When yttrium(III) selenide (Y2Se3) (C2/m) (+3% biaxial strain in the (001) plane) is calculated with HSE06, the d_max from Y to its first coordination shell is 2.995 Å and the strain perpendicular to the (001) plane is -2.160 %.

When YAgSe2 (C2/m) (-1% biaxial strain in the (010) plane) is calculated with r2SCAN, the d_max from Y to its first coordination shell is 2.883 Å and the strain perpendicular to the (010) plane is 0.690 %.

When Y6In2GaP3 (C2/m) (+0.5% biaxial strain in the (010) plane) is calculated with r2SCAN, the d_max from Y to its first coordination shell is 3.208 Å and the strain perpendicular to the (010) plane is -0.334 %.

We ran r2SCAN on LaYPt2 (Amm2) (-0.8% biaxial strain in the (001) plane) and found that its d_max from Y to its first coordination shell is 3.101 Å and its strain perpendicular to the (001) plane is 0.886 %.

When LaYMo2N6 (Pm) (+1.2% uniaxial strain along [001]) is calculated with r2SCAN, the d_max from Y to its first coordination shell is 2.440 Å and the average Poisson strain is -0.355 %.

We ran r2SCAN on CaYC4 (Cmmm) (+2% uniaxial strain along [001]) and found that its d_max from Y to its first coordination shell is 2.766 Å and its average Poisson strain is -0.236 %.

When YSc2InN4 (Pmmm) (+2.25% biaxial strain in the (010) plane) is calculated with r2SCAN, the d_max from Y to its first coordination shell is 2.383 Å and the strain perpendicular to the (010) plane is -1.504 %.

We ran r2SCAN on YAgSn2S4 (P2/m) (-1% uniaxial strain along [001]) and found that its d_max from Y to its first coordination shell is 2.772 Å and its average Poisson strain is 0.405 %.

We ran r2SCAN on LaYO4 (P1) and found that its d_max from Y to its first coordination shell is 2.480 Å.

When RbCdYBr5Cl (P1) (+2% uniaxial strain along [001]) is calculated with r2SCAN, the d_max from Y to its first coordination shell is 2.813 Å and the average Poisson strain is -0.442 %.

We ran r2SCAN on Y2Ir2Cu (Immm) (-4.5% uniaxial strain along [010]) and found that its d_max from Y to its first coordination shell is 3.543 Å and its average Poisson strain is 1.825 %.

When Y5InN6 (P2/m) (+0.8% biaxial strain in the (010) plane) is calculated with HSE06, the d_max from Y to its first coordination shell is 2.473 Å and the strain perpendicular to the (010) plane is -0.410 %.

We ran r2SCAN on Y2ScInN4 (Cmmm) (at 5 GPa) and found that its d_max from Y to its first coordination shell is 2.361 Å and its relative change in volume ΔV/V0 is -2.619 %.

We ran HSE06 on Na2AcYS4 (P2/m) (at 3 GPa) and found that its d_max from Y to its first coordination shell is 2.772 Å and its relative change in volume ΔV/V0 is -6.291 %.

When YRhIn2 (Cmcm) (-0.8% biaxial strain in the (100) plane) is calculated with r2SCAN, the d_max from Y to its first coordination shell is 3.439 Å and the strain perpendicular to the (100) plane is 0.935 %.

We ran r2SCAN on orthorhombic lanthanum yttrium oxide (Pnma) (+1.2% biaxial strain in the (001) plane) and found that its d_max from Y to its first coordination shell is 2.315 Å and its strain perpendicular to the (001) plane is -1.039 %.